DFT results

BEEF-vdW run on Zn2Au2Cs2Te3Se (Cm) finished: hole mass (harmonic mean over directions) = 0.675 m_e, energy of mixing from CsAuZnSe2 and CsAuZnTe2 in the Cmme structure = 3.124 meV/atom
DFT (PBEsol) run on Fe5Ni (P4/mmm), -3% uniaxial strain along [001] (remark: not the ground state) finished: net magnetic moment = 2.02 μB/atom
rev-vdW-DF2 run on SrAg2SiS3Se (P1) finished: mean electron effective mass = 0.23 m_e
DFT-LDA run on Co2PtAl3 (P4/mmm) finished: volume = 12.0 Å³/atom
DFT (PBEsol) run on GaZnAsS (R3m), +1.5% (0001) biaxial strain finished: calculated smallest direct gap = 0.860 eV
DFT (PBEsol) run on TiSrF6 (R-3m) finished: lowest optical phonon at the zone centre (negative if imaginary) = -31.41 cm⁻¹, mean electronic relative permittivity = 2.675, long-wavelength refractive index (mean over directions) = 1.635
HSE06 hybrid DFT run on GaZnSc2 (Fm-3m) finished: lowest optical phonon at the zone centre (negative if imaginary) = 156.2 cm⁻¹
HSE06 hybrid DFT run on KHBr2 (R-3m), uniaxial strain ∥ [1-100]: -1.2% finished: lowest optical phonon at the zone centre (negative if imaginary) = 51.39 cm⁻¹
HSE06 hybrid DFT run on GeSi3C4 (P-4m2) finished: calculated band gap = 2.26 eV
MS-PBEl run on Au4In7Sb (P-43m) finished: volume = 23.9 Å³/atom
RS-DDH run on ZnMgSe2 (R3m), -2.4% (0001) biaxial strain finished: calculated band gap = 2.96 eV
PBEsol+SOC run on IrTa (Cmcm) finished: density of states within about 0.2 eV of the Fermi level = 0.612 states/eV per atom, mean Fermi velocity = 3.614 10⁵ m/s
HSE06 hybrid DFT run on Zn2AgRu (Fm-3m) (remark: without LO-TO splitting) finished: highest zone-center phonon frequency = 198 cm-1
DFT-LDA run on InSiCN (P3m1) finished: transverse speed of sound in a polycrystal = 4.267 km/s, elastic Debye temperature = 612.9 K
HISS run on TlIn2Hf (I-4m2) finished: volume = 22.4 Å³/atom
r2SCAN meta-GGA run on Cu3Ta (Fm-3m) finished: density of states within about 0.2 eV of the Fermi level = 0.347 states/eV per atom, mean Fermi velocity = 4.740 10⁵ m/s, Drude plasma energy (mean over directions) = 4.133 eV, resistivity times mean free path, ρλ (mean over directions) = 15.09 10⁻¹⁶ Ω m²
HSEsol run on Ru3NbSi2 (P4/mmm) finished: calculated band gap = 0.00 eV
r2SCAN meta-GGA run on Mg3Cd5S8 (R3m) finished: calculated smallest direct gap = 2.112 eV
r2SCAN meta-GGA run on Li2SnGeTe4 (Fmm2) (remark: without LO-TO splitting) finished: highest zone-center phonon frequency = 307 cm-1
HSE06 hybrid DFT run on BaSrBi2O2S3 (Cm) finished: mean distance from the S site to its first shell of neighbours = 3.072 Å
DFT (PBEsol) run on In2GeI4 (C2/m) finished: mean electron effective mass = 0.18 m_e
r2SCAN meta-GGA run on InAl4NPAs3 (Cm) finished: hole mass (harmonic mean over directions) = 0.392 m_e
GLLB-SC run on HgCdMg2Se4 (Pm), ε_biax = +1.5% in the (100) plane, all other strains zero finished: calculated smallest direct gap = 1.875 eV
r2SCAN meta-GGA run on Sn2Ca4Te7Se (Pm) finished: lowest optical phonon at the zone centre (negative if imaginary) = 16.64 cm⁻¹
RS-DDH run on CsKAuP (P21/m), at 2 GPa finished: calculated smallest direct gap = 1.569 eV
OFR2 run on Al4CuAg2Ir (P3m1), uniaxial strain ∥ [11-20]: -0.8% finished: density of states within about 0.2 eV of the Fermi level = 0.232 states/eV per atom
r2SCAN meta-GGA run on Cu2ZnSiO4 (C2/m) (remark: doubtful) finished: hole mass (harmonic mean over directions) = 2.163 m_e
PET-OMat-S (machine-learned potential) run on RuLaCa2Sr (P4/mmm) finished: volume = 36.3 Å³/atom
LAK run on SnSr2O4 (Cmce) (remark: doubtful: it includes the strain energy of another functional's geometry) finished: formation energy = -2.70 eV/atom
r2SCAN meta-GGA run on full-Heusler AlFe2Ta (Fm-3m), +1.6% (110) biaxial strain (remark: without LO-TO splitting) finished: highest zone-center phonon frequency = 350 cm-1
HSE06 hybrid DFT run on AgPd3 (Pmm2) finished: formation energy = -0.05 eV/atom
DFT-LDA run on Na5Ga2 (R-3m) finished: volume = 23.5 Å³/atom